| compound | space group | system | theory | remark | result |
|---|---|---|---|---|---|
| MoS2 | - | He migration by the interstitial mechanism, bulk 2H, charge 0 | RPA+ on r²SCAN's orbitals | this method missed its lab check | barrier height for (0 0 1) in-plane migration 0.92 eV |
| Rh5B4 | P63/mmc, hexagonal | (10-10) surface, outermost layer Rh (out of Rh3B4), subsurface 2 B (out of Rh3B4), half a plane of Rh, Rh3B2 (out of Rh3B4), Rh2B4 (out of Rh3B4) and 4 Rh | DFT (r2SCAN) | - | directionally averaged tensile surface stress 2.8 N/m |
| ordered AlSb0.125As0.875 | F-43m, cubic | antisite Sb on the Al sublattice (SbAl), on the 16e position, fractional coordinates 0.62, 0.62, 0.62 | r²SCAN with HSE06 band edges | further charges may be stable | no. of unpaired e⁻ (charge +2) 0.00; no. of unpaired e⁻ (charge +1) 1; no. of unpaired e⁻ (charge 0) 0.00 |
| MgSr2Ba6 | C2/m, monoclinic | paired Ba-on-Sr and Sr-on-Ba antisites, charge: 0 | DFT (r2SCAN) | - | close anti-site pair energy -0.02 eV |